Within r2SCAN+rVV10, a surface Al atom (bonded to 3 N, and to Br of the adsorbate; 0.1 Å above the adsorbate-free surface's top heavy atom) beside reacted HBr (split into Br (on Al) and H (on N)) on bare AlN(10-10) (coverage 1.08 per nm²) (remark: other products may be lower) is found to have an Al-N bond length (min) of 1.88 Å, a maximum Al–N bond length of 1.91 Å and an Al–Br(ads) bond length of 2.31 Å.